an extra Pd atom in amorphous Ta40W35Si25, relaxed from the largest voids, mean over sites; r2SCAN (remark: a learned potential made the glass); QTAIM charge of Pd at the saddle point of the hop with the smallest migration barrier -1.22 e; Bader volume of Pd at the saddle point of the lowest-barrier hop 18.1 Å³; m_Pd at the transition state (TS) of the lowest-barrier hop 0 μB; distance from Pd to its nearest atom at the easiest hop's saddle 2.31 angstrom